DFT results

Formula, Symmetry, Case, Theory, Remark, Result
LaRuSi, #129, -, r2SCAN+rVV10, -, formation enthalpy -0.83 eV per atom
Ca3PdN, #221, -, DFT-r2SCAN, -, net spin moment 0.00 μ_B/atom
ordered Zr0.5Ti0.5O2, #88, -, r2SCAN+U, -, volume per atom 10.8 Å³ per atom
NaBa14GdNi16O32, Pm, -, r2SCAN+U, the magnetic order is undecided, net spin moment 0.11 μ_B/atom
Ca7H12Cl2, #174, -, DFT-HSE06, -, calculated band gap 4.83 eV
Ag2SiTe2Se, #36, -, HSE06+D3, -, formation enthalpy -0.13 eV per atom
LuTi4C2O4, #10, -, DFT-r2SCAN, -, net spin moment 0.00 μ_B/atom
Ho2Cu3ScO6, #193, -, DFT-r2SCAN, -, bulk elastic modulus 139 GPa
Y5Rh4, Pnma, (010) surface, DFT-r2SCAN, "on (010), next to Rh and Y", "r2SCAN activation energy for N2 dissociation from the gas phase 0.39 eV; energy barrier for N2 dissociation from the molecularly adsorbed state (r²SCAN) 1.08 eV; ETS(N2 dissociation, r²SCAN) 0.39 eV; dissociative chemisorption energy of N2 with fragments on neighbouring sites at the r²SCAN level -0.69 eV"
Hg2CdZnS4, #8, -, DFT-r2SCAN, -, formation energy with respect to competing phases 30 meV atom⁻¹
Hf10PdC8S4, #10, -, DFT-r2SCAN, -, ρ_calc 10.69 g/cm^3; formation energy with respect to competing phases 70 meV atom⁻¹; energy of cohesion 7.29 eV per atom; N(EF) 0.19 per eV per atom
Ru8H, #2, -, DFT-r2SCAN, -, formation enthalpy 0.07 eV per atom
zinc orthoborate, #58, -, DFT-HSE06, -, formation enthalpy -1.95 eV per atom
CuCd2AlTe4, #82, -, r2SCAN+rVV10, -, net spin moment 0.00 μ_B/atom
RbCdAs, #198, -, DFT-r2SCAN, -, net spin moment 0.00 μ_B/atom
BaBON, #14, (100) facet, DFT-r2SCAN, about 0.6 eV less on a face of like energy, VBM depth below vacuum (semi-local functional) 3.98 eV; electron affinity χ from a semilocal functional 0.81 eV
KNaTiGeO5, #129, -, DFT-r2SCAN, -, electron polaron level below the CBM 2.17 eV; electron self-trapping energy 1.02 eV; self-trapping energy EST of an electron polaron on a metal or metalloid atom 1.02 eV
Ge4Te5, #164, (01-13) facet, r2SCAN+rVV10, -, surface energy γ 0.37 J/m2
Hf3Ni4Sb4, #121, -, DD-r2SCANH with spin-orbit coupling, -, calculated band gap 0.94 eV
ZrHS, #129, -, DFT-r2SCAN, -, ρ_calc 4.78 g/cm^3; energy of cohesion 4.83 eV per atom; N(EF) 0.627 per eV per atom
FeCo8, #139, -, DFT-r2SCAN, -, net spin moment 1.94 μ_B/atom
CsRb2MoO5, #140, -, r2SCAN+U, -, largest atomic magnetic moment 0.93 μB; volume magnetization μ0M 0.00 T; energy of the lowest non-ferromagnetic order relative to the ferromagnetic state -11 meV per magnetic atom
GaThTe3, #148, -, r2SCAN+rVV10, -, bulk elastic modulus 23 GPa
Ca2MgTiO5, Ima2, -, SCAN, -, net spin moment 0.00 μ_B/atom
CsTa9Te16, #164, -, r2SCAN+rVV10, -, formation enthalpy -0.44 eV per atom
VSi2O6, P-1, -, r2SCAN+U, the magnetic order is undecided, largest atomic magnetic moment 0.77 μB; volume magnetization μ0M 0.10 T; energy of the lowest non-ferromagnetic order relative to the ferromagnetic state 0.0 meV per magnetic atom
Th2Ir2Pt4Ga, #5, -, DFT-r2SCAN, -, net spin moment 0.00 μ_B/atom
Ta3Co6Ga2Al, #71, -, DFT-r2SCAN, -, volume per atom 12.9 Å³ per atom
BaTa2Se4, Pbcm, (110) surface, DFT-r2SCAN, -, ionization potential 3.57 eV
Hf5Re12Os12, I-43m, -, DFT-r2SCAN, -, formation enthalpy -0.24 eV per atom
ScSnS2Br, #62, -, r2SCAN+rVV10, -, volume per atom 24.5 Å³ per atom
Zr6C5As2, #166, -, DFT-r2SCAN, -, net spin moment 0.00 μ_B/atom